DFT results

Task: estimate the MACE-MPA-0 (machine-learned potential) result for Nb4Mo2Co7 (R3m, no. 160).
Answer: c44 73.10 GPa, ν (Hill average) 0.327, aggregate compressional wave velocity VP 5.847 km/s, transverse elastic wave velocity in the polycrystal 2.966 km/s and Debye temperature derived from elastic moduli 416.1 K